formula, space group, case, theory, result
MgHg₂ZnTe₄, P4̄m2, -, PET-MAD-S 1.6+D3(BJ) (machine-learned potential), second-order elastic constant C44 21.46 GPa; VRH Poisson's ratio 0.344; v_L (polycrystal) 3.130 km s⁻¹; polycrystalline shear wave velocity 1.526 km s⁻¹; Debye temperature from elastic constants 159.8 K
ZrCu₆Al, P4/mmm, on the lattice of ZrPt6Al, MACE-MPA-0 (machine-learned potential), second-order elastic constant C44 26.41 GPa; VRH Poisson's ratio 0.347
TcCuF6, R-3, -, PET-MAD-S 1.6 (machine-learned potential), second-order elastic constant C44 17.32 GPa; VRH Poisson's ratio 0.305; v_L (polycrystal) 3.425 km s⁻¹; polycrystalline shear wave velocity 1.815 km s⁻¹; Debye temperature from elastic constants 263.0 K
Pt5Al, P4/mmm, -, PET-OMat-S (machine-learned potential), second-order elastic constant C44 78.89 GPa; VRH Poisson's ratio 0.365; v_L (polycrystal) 4.113 km s⁻¹; polycrystalline shear wave velocity 1.895 km s⁻¹; Debye temperature from elastic constants 256.4 K